Q: What does PBEsol give for the band of the wag of CH2 bonded to two C (one mode per cell) at the reacting site after the step O-H* + Si(nPr)Cl3 → O-Si(nPr)Cl2* + HCl on amorphous SiO2 with a surface OH density of 4.1 nm⁻² (cell area 1.5 nm²) (remark: not checked against measurements; one small patch, and a learned potential made the glass; the product may have lower forms)?
A: The infrared intensity (per cell, field normal to the surface) is 1.2 km/mol.

Q: What does r²SCAN+rVV10 give for the band of the rock of CH2 bonded to C and N (mixed with the rock of CH3 bonded to C; the lower in wavenumber of 2 such; 3 modes per cell) at the reacting site after the step O-H* + Hf(NEtMe)4 → O-Hf(NEtMe)3* + HNEtMe on Si(100)-(2×1), with one OH and one H on each dimer, and every OH on the same side of the row (1.2 nm² cell) (remark: not checked against measurements; this method's intensities are noisy on Si and Ge, and weak ones by twofold or more; the product may have lower forms)?
A: The infrared intensity (per cell, field normal to the surface) is 2.7 km/mol.

Task: estimate the PBEsol result for the band of the antisymmetric N-H stretch of weakly hydrogen-bonded NH2 bonded to Hf and Si (one mode per cell) at the reacting site after the step N-H* + Hf(OMe)4 → N-Hf(OMe)3* + MeOH on β-Si3N4(0001) with NH2 and NH coverages of 6.0 and 6.0 nm⁻² (cell area 1.5 nm²) (remark: not checked against measurements; the product may have lower forms; rough, from few k-points).
Answer: infrared intensity (per cell, summed over both in-plane directions) 54 km/mol